Crystal, Case, Functional, Remark, "Ga 1s binding energy shift in the initial-state approximation, relative to the Ga mean in the pristine film [eV]", Initial-state chemical shift of the Ga 1s XPS binding energy from the same atom's defect-free value [eV]
amorphous InGaZnO4 (cooled at 270 K/ps), "Ga atom (bonded to 5 O; 3.73 Å from the defect) at an O vacancy holding one H (charge +1; as H on metal; the missing O was bonded to 1 In and 3 Zn; nearest metals Zn at 1.9 Å, Zn at 1.9 Å, Zn at 2.3 Å, In at 2.4 Å and Ga at 3.6 Å)", DFT (r2SCAN), "not checked against measurements; a learned potential made the glass; without the cell's charged background, about 0.2 eV higher per unit of positive charge; with the core hole its sign may differ", -0.13, 0.16
amorphous In-Ga-O with In:Ga = 3:1, "Ga atom (bonded to 4 O; 3.96 Å from the defect) at interstitial H (charge +1; as a hydroxyl; nearest metals In at 2.5 Å, In at 2.7 Å, In at 2.7 Å, In at 2.9 Å and In at 3.0 Å)", DFT (r2SCAN), "not checked against measurements; a learned potential made the glass; includes a lasting rearrangement of the glass; without the cell's charged background, about 0.2 eV higher per unit of positive charge; with the core hole its sign may differ", 0.36, 0.30
amorphous In-Ga-Zn oxide (In:Ga:Zn = 1:1:2), "Ga atom (bonded to 4 O; 3.90 Å from the defect) at interstitial H (charge -1; as a hydroxyl; nearest metals Zn at 2.4 Å, Zn at 2.5 Å, In at 2.7 Å, Zn at 2.8 Å and Zn at 3.3 Å)", DFT (r2SCAN), "not checked against measurements; a learned potential made the glass; metals trap two of the electrons, and in HSE06 such forms are almost never as stable as charge +1; includes a lasting rearrangement of the glass; without the cell's charged background, about 0.2 eV higher per unit of positive charge; with the core hole its sign may differ", -0.03, 0.09
amorphous In-Ga-O with In:Ga = 1:5, "Ga atom (bonded to 5 O; 3.88 Å from the defect) at interstitial H (charge -1; as H on metal; nearest metals Ga at 1.7 Å, In at 2.0 Å, Ga at 3.1 Å, Ga at 3.2 Å and Ga at 3.2 Å)", DFT (r2SCAN), "not checked against measurements; a learned potential made the glass; usually not the lowest form at this charge; includes a lasting rearrangement of the glass; without the cell's charged background, about 0.2 eV higher per unit of positive charge; with the core hole its sign may differ", -0.50, -0.13
amorphous Ga2O3 (a-Ga2O3), "Ga atom (bonded to 4 O; 3.20 Å from the defect) at an O vacancy holding two H (charge 0; as two H on metals; the missing O was bonded to 3 Ga; nearest metals Ga at 1.8 Å, Ga at 1.8 Å, Ga at 2.5 Å, Ga at 3.1 Å and Ga at 3.5 Å)", DFT (r2SCAN), not checked against measurements; a learned potential made the glass; with the core hole its sign may differ, 0.03, 0.12
amorphous In-Ga-Zn-O (In:Ga:Zn = 4:2:3), "Ga atom (bonded to 4 O; 3.39 Å from the defect) at an O vacancy holding two H (charge +2; as one H on metal and a hydroxyl; the missing O was bonded to 4 In; nearest metals In at 2.1 Å, In at 2.3 Å, In at 2.6 Å, In at 2.6 Å and In at 3.3 Å)", DFT (r2SCAN), "not checked against measurements; a learned potential made the glass; without the cell's charged background, about 0.2 eV higher per unit of positive charge; with the core hole its sign may differ", -0.26, -0.10
amorphous In-Ga-O with In:Ga = 2:1, "Ga atom (bonded to 5 O; 2.56 Å from the defect) at interstitial H (charge +1; as a hydroxyl; nearest metals Ga at 2.4 Å, In at 2.4 Å, Ga at 2.6 Å, Ga at 2.6 Å and In at 2.8 Å)", DFT (r2SCAN), "not checked against measurements; a learned potential made the glass; includes a lasting rearrangement of the glass; without the cell's charged background, about 0.2 eV higher per unit of positive charge; with the core hole its sign may differ", -0.04, 0.16
amorphous In-Ga-Zn-O (In:Ga:Zn = 1:3:6), "Ga atom (bonded to 4 O; 3.89 Å from the defect) at interstitial H (charge -1; as H on metal; nearest metals Zn at 1.6 Å, Zn at 1.7 Å, Ga at 2.3 Å, Zn at 2.9 Å and Zn at 3.0 Å)", DFT (r2SCAN), "not checked against measurements; a learned potential made the glass; usually not the lowest form at this charge; without the cell's charged background, about 0.2 eV higher per unit of positive charge; with the core hole its sign may differ", -0.12, 0.10